DFT results

| Formula | Space group | Theory | Remark | Highest phonon wavenumber at q = 0 (without LO–TO splitting) [cm-1] |
|---|---|---|---|---|
| ordered Sn0.5Ge0.25Si0.25 | P3m1 | GGA-PBEsol | without LO-TO splitting | 324 |
| InGaS3 | R3c | GGA-PBE | without LO-TO splitting | 335 |
| Nb2V2CN3 | Imm2 | MACE-MPA-0 (machine-learned potential) | without LO-TO splitting | 578 |
| ordered In0.2Ga0.8P0.2Sb0.8 | Cm | GGA-PBEsol | without LO-TO splitting | 331 |